Computed values

Compound, Symmetry, Case, Method, Remark, Result
ScIrCoGa, F-43m, -, SevenNet-0 (machine-learned potential), -, volume 14.6 Å³/atom
YGa, "Cmcm, #63", -, DFT (r2SCAN), -, DOS near EF (about ±0.2 eV) 0.743 states/eV per atom; average vF 3.116 10⁵ m/s
ordered CdSe0.2Te0.8, "I-4m2, #119", -, DFT (r2SCAN), -, cell length a 4.586 Å; c-axis lattice parameter 32.23 Å; calculated density 5.641 g/cm³; average nearest-neighbor distance 2.790 Å
RuFeO3, "Amm2, #38", -, hybrid DFT (HSE06), not the ground state; doubtful, net spin moment 0.80 μ_B/atom
ordered TiS1.25Te0.75, "P3m1, #156", -, HSE06+D3(BJ), -, DOS near EF (about ±0.4 eV) 0.304 states/eV per atom
LaYPd2Ga2, "P-3m1, #164", -, DFT (PBEsol), -, volume 20.5 Å³/atom
B2NP, P3m1, at 16 GPa, DFT (PBEsol), -, volume 8.1 Å³/atom
PbZnSn2Se4, "C2/m, #12", -, DFT (PBEsol), -, calculated density 6.887 g/cm³; average nearest-neighbor distance 2.759 Å; cell length a 13.50 Å; unit-cell edge length b 4.128 Å; c-axis lattice parameter 7.294 Å; β (conventional cell) 101.5 degrees